According to r2SCAN, ScHf2Mn9 in P1 has a logarithmic volume derivative of the magnetic moment of 1.17 and an incompressibility K of 69.5 GPa.